First-principles data

| formula | space group | case | method | remark | binding energy (positive if they attract) (Ta_Hf(+1) + N_i(+3) → Ta_Hf–N_i(+4)) [eV] | binding energy (positive if they attract) (Ta_Hf(+1) + N_i(+2) → Ta_Hf–N_i(+3)) [eV] | binding energy (positive if they attract) (Ta_Hf(+1) + N_i(+1) → Ta_Hf–N_i(+2)) [eV] | binding energy (positive if they attract) (Ta_Hf(+1) + N_i(-1) → Ta_Hf–N_i(0)) [eV] |
|---|---|---|---|---|---|---|---|---|
| monoclinic HfO2 | P21/c | Ta on Hf's site next to interstitial N | HSE06 | Ta_Hf–N_i can rearrange into a lower defect; N_i can rearrange into a lower defect | -0.14 | -0.36 | -0.17 | 0.55 |